Calculated properties

With DFT (r2SCAN), we obtain for Ag2Zn3Al (C2/m) a perceptual lightness L* of 91, a CIELAB a* (+ red, − green) of 1, a CIELAB b* (+ yellow, − blue) of -1 and a CIELAB chroma C* of 1.
Calculations on BaRhAl6 (P4/mmm) with DFT (r2SCAN) yield a perceptual lightness L* of 76, a CIELAB a* (+ red, − green) of 4, a CIELAB b* (+ yellow, − blue) of -1 and a CIELAB chroma C* of 4.
With r2SCAN+rVV10, we obtain for YMg2Sb2 (P-3m1) a perceptual lightness L* of 67, a CIELAB a* (+ red, − green) of -7, a CIELAB b* (+ yellow, − blue) of 2 and a CIELAB chroma C* of 7.
With r2SCAN+rVV10, we obtain for Ra4TeI5 (Immm) a perceptual lightness L* of 34, a CIELAB a* (+ red, − green) of -2, a CIELAB b* (+ yellow, − blue) of -7 and a CIELAB chroma C* of 8.
With DFT (r2SCAN), we obtain for DyMgSn (I4/mmm) a perceptual lightness L* of 73, a CIELAB a* (+ red, − green) of -2, a CIELAB b* (+ yellow, − blue) of 2 and a CIELAB chroma C* of 3.
Calculations on RbLiTlSe2 (C2/m) with r2SCAN+rVV10 yield a perceptual lightness L* of 49, a CIELAB a* (+ red, − green) of 17, a CIELAB b* (+ yellow, − blue) of -4 and a CIELAB chroma C* of 17.
With DFT (r2SCAN), we obtain for CaPd6Pt6 (Immm) a perceptual lightness L* of 84, a CIELAB a* (+ red, − green) of 2, a CIELAB b* (+ yellow, − blue) of 4 and a CIELAB chroma C* of 4.
Calculations on BaMg2Ge2 (I4/mmm) with DFT (r2SCAN) yield a perceptual lightness L* of 75, a CIELAB a* (+ red, − green) of 1, a CIELAB b* (+ yellow, − blue) of -1 and a CIELAB chroma C* of 2.
With DFT (r2SCAN), we obtain for Ba2Pt4AuGe3 (P-4m2) a perceptual lightness L* of 77, a CIELAB a* (+ red, − green) of -7, a CIELAB b* (+ yellow, − blue) of 9 and a CIELAB chroma C* of 11.
With DFT (r2SCAN), we obtain for Nb2VZn (P4/mmm) a perceptual lightness L* of 80, a CIELAB a* (+ red, − green) of 2, a CIELAB b* (+ yellow, − blue) of 1 and a CIELAB chroma C* of 2.
With DFT (r2SCAN), we obtain for Sr2Cu4GeAs3 (P-4m2) a perceptual lightness L* of 64, a CIELAB a* (+ red, − green) of 9, a CIELAB b* (+ yellow, − blue) of -3 and a CIELAB chroma C* of 9.
With DFT (r2SCAN), we obtain for DyRh3C (Pm-3m) a perceptual lightness L* of 79, a CIELAB a* (+ red, − green) of -6, a CIELAB b* (+ yellow, − blue) of 0.00 and a CIELAB chroma C* of 6.
With DFT (r2SCAN), we obtain for Sr2MgPd4In3 (P-4m2) a perceptual lightness L* of 87, a CIELAB a* (+ red, − green) of -6, a CIELAB b* (+ yellow, − blue) of 19 and a CIELAB chroma C* of 20.
With DFT (r2SCAN), we obtain for Ti2Ta2Pt (I4/mmm) a perceptual lightness L* of 82, a CIELAB a* (+ red, − green) of 1, a CIELAB b* (+ yellow, − blue) of 7 and a CIELAB chroma C* of 8.
With DFT (r2SCAN), we obtain for Y2Zn3Al (Imm2) a perceptual lightness L* of 75, a CIELAB a* (+ red, − green) of 10, a CIELAB b* (+ yellow, − blue) of 18 and a CIELAB chroma C* of 21.
Calculations on BaPtSn2Ge (I4mm) with DFT (r2SCAN) yield a perceptual lightness L* of 79, a CIELAB a* (+ red, − green) of -2, a CIELAB b* (+ yellow, − blue) of -1 and a CIELAB chroma C* of 2.
Calculations on Ta8B11 (Imm2) with DFT (r2SCAN) yield a perceptual lightness L* of 77, a CIELAB a* (+ red, − green) of 0.00, a CIELAB b* (+ yellow, − blue) of 2 and a CIELAB chroma C* of 2.
With r2SCAN+rVV10, we obtain for Ag3HfS4 (P-43m) a perceptual lightness L* of 43, a CIELAB a* (+ red, − green) of -4, a CIELAB b* (+ yellow, − blue) of -10 and a CIELAB chroma C* of 10.
With DFT (r2SCAN), we obtain for Ni3PtSi4 (P21/m) a perceptual lightness L* of 75, a CIELAB a* (+ red, − green) of -1, a CIELAB b* (+ yellow, − blue) of 2 and a CIELAB chroma C* of 3.
With DFT (r2SCAN), we obtain for Ca3Ni3Zn (Cmcm) a perceptual lightness L* of 77, a CIELAB a* (+ red, − green) of 1, a CIELAB b* (+ yellow, − blue) of 0.00 and a CIELAB chroma C* of 1.
Calculations on Fe2IrZn (P4/mmm) with DFT (r2SCAN) yield a perceptual lightness L* of 83, a CIELAB a* (+ red, − green) of 1, a CIELAB b* (+ yellow, − blue) of 5 and a CIELAB chroma C* of 5.
Calculations on LaNiCu2 (R3m) with DFT (r2SCAN) yield a perceptual lightness L* of 80, a CIELAB a* (+ red, − green) of 0.00, a CIELAB b* (+ yellow, − blue) of 4 and a CIELAB chroma C* of 4.
With DFT (r2SCAN), we obtain for TaFe5 (Cmmm) a perceptual lightness L* of 80, a CIELAB a* (+ red, − green) of 1, a CIELAB b* (+ yellow, − blue) of 1 and a CIELAB chroma C* of 2.
Calculations on ScTaAl2 (Pmmm) with DFT (r2SCAN) yield a perceptual lightness L* of 76, a CIELAB a* (+ red, − green) of 1, a CIELAB b* (+ yellow, − blue) of 0.00 and a CIELAB chroma C* of 1.
Calculations on ScRhCuAl (F-43m) with DFT (r2SCAN) yield a perceptual lightness L* of 67, a CIELAB a* (+ red, − green) of 17, a CIELAB b* (+ yellow, − blue) of -4 and a CIELAB chroma C* of 17.
Calculations on Sr3ScZn4 (P4/mmm) with DFT (r2SCAN) yield a perceptual lightness L* of 77, a CIELAB a* (+ red, − green) of 1, a CIELAB b* (+ yellow, − blue) of -1 and a CIELAB chroma C* of 2.
With DFT (r2SCAN), we obtain for ZrCuZn5 (P4/mmm) a perceptual lightness L* of 73, a CIELAB a* (+ red, − green) of -4, a CIELAB b* (+ yellow, − blue) of 0.00 and a CIELAB chroma C* of 4.
With r2SCAN+rVV10, we obtain for ordered LaTe0.75S0.25 (R-3m) a perceptual lightness L* of 51, a CIELAB a* (+ red, − green) of 6, a CIELAB b* (+ yellow, − blue) of 10 and a CIELAB chroma C* of 11.
With DFT (r2SCAN), we obtain for TiCu5Sn2 (P4/mmm) a perceptual lightness L* of 81, a CIELAB a* (+ red, − green) of 0.00, a CIELAB b* (+ yellow, − blue) of 1 and a CIELAB chroma C* of 1.
Calculations on Ba2Cu15Zn2 (R-3m) with DFT (r2SCAN) yield a perceptual lightness L* of 84, a CIELAB a* (+ red, − green) of 4, a CIELAB b* (+ yellow, − blue) of 6 and a CIELAB chroma C* of 7.
Calculations on ZrMnRh2 (Fm-3m) with DFT (r2SCAN) yield a perceptual lightness L* of 74, a CIELAB a* (+ red, − green) of 4, a CIELAB b* (+ yellow, − blue) of 0.00 and a CIELAB chroma C* of 4.
With DFT (r2SCAN), we obtain for Y2RhSi (Amm2) a perceptual lightness L* of 80, a CIELAB a* (+ red, − green) of -4, a CIELAB b* (+ yellow, − blue) of 6 and a CIELAB chroma C* of 7.